With optB88-vdW//rev-vdW-DF2, we obtain for the reaction N2* → 2 N* on Rh(211) precovered with 9.4 NH per nm² (1.07 nm² cell) (remark: the same calculation in rev-vdW-DF2 missed its lab check on clean surfaces' barriers; the barrier may be too high, as the path starts above the reactants' lowest state; the layer rearranges into a higher form than its reference, and a lower one may exist) an activation barrier from the adsorbed reactant of 2.90 eV, an energy of the transition state relative to the gas-phase reactant of 2.58 eV and an energy of the transition state less that on the clean surface, both relative to the gas of 2.11 eV.
Calculations on the reaction N2O* → NO* + N* on Mo(110) precovered with 2.9 (CH3)3CN per nm² (1.75 nm² cell) with optB88-vdW//rev-vdW-DF2 (remark: the same calculation in rev-vdW-DF2 missed its lab check on clean surfaces' barriers; an adsorbed state may be short-lived; it may split as it lands) yield an activation barrier from the adsorbed reactant of 0.02 eV.
Calculations on N2O(ads) → NO(ads) + N(ads) on Ru(0001) at a C2H5 precoverage of 4.9 nm⁻² (supercell area of 1.02 nm²) with r2SCAN+rVV10//rev-vdW-DF2 (remark: the same calculation in rev-vdW-DF2 missed its lab check on clean surfaces' barriers; the layer has a lower arrangement that the search missed; the layer rearranges into a higher form than its reference, and a lower one may exist; the search may have missed a lower arrangement of the layer) yield an activation barrier from the adsorbed reactant of 0.17 eV, a reverse activation barrier from the separately adsorbed products of 2.43 eV and an energy of the transition state less that on the clean surface, both relative to the gas of 0.04 eV.